First-principles data

Q: What does PET-OMAD-S (machine-learned potential) give for Ga3AsSb2 (Imm2) (uniaxial strain ε = +0.5% along [010])?
A: The strain energy Es is 0.175 meV/atom and the uniaxial stress (tension positive) is 0.417 GPa.

Q: What does SevenNet-0 (machine-learned potential) give for ordered V3Sn0.5Ge0.5 (Pm-3) (+1.5% (001) biaxial strain)?
A: The strain energy Es is 3.498 meV/atom and the average of the two in-plane principal stresses (tension taken as positive) is 2.609 GPa.